First-principles data

Crystal; Case; Functional; Remark; Result
SiMe3(NHSiMe3) adsorbed on GaN(0001), with NH2 on three in four of the top Ga atoms and NH3 on the rest; non-dissociative adsorption, θ = 0.95 nm⁻²; r2SCAN+rVV10; the slab has an unscreened polarization field; "surface distortion energy 0.01 eV; E_def(adsorbate) 0.05 eV; adsorbate-surface interaction energy E_int at the adsorbed geometry -0.64 eV; nonlocal vdW term of the adsorption energy -0.45 eV"
SiMe4 adsorbed on fluorinated anatase TiO2(101), with 5.2 terminal F and 5.2 bridging F per nm²; non-dissociative adsorption, θ = 0.86 nm⁻²; r2SCAN+rVV10; -; "surface distortion energy 0.00 eV; E_def(adsorbate) 0.00 eV; adsorbate-surface interaction energy E_int at the adsorbed geometry -0.35 eV; nonlocal vdW term of the adsorption energy -0.28 eV"
iPrOH adsorbed on hydroxylated wurtzite ZnO(0001), with 5.6 bridging OH per nm²; non-dissociative adsorption, θ = 0.92 nm⁻²; r2SCAN+rVV10; "the slab has an unscreened polarization field; at best metastable, as a reacted form is lower in r2SCAN+rVV10; a bond of the surface opens"; "surface distortion energy 0.72 eV; E_def(adsorbate) 0.39 eV; adsorbate-surface interaction energy E_int at the adsorbed geometry -2.43 eV; nonlocal vdW term of the adsorption energy -0.31 eV"
N adsorbed on Ge(111):Cl, one Cl per top Ge atom; 0.80 adsorbates per nm²; r2SCAN+rVV10; a bond of the surface opens; "surface distortion energy 2.65 eV; adsorbate-surface interaction energy E_int at the adsorbed geometry -5.31 eV; nonlocal vdW term of the adsorption energy -0.12 eV; ΔZPE of adsorption 0.09 eV; highest adsorbate harmonic frequency 691 cm⁻¹"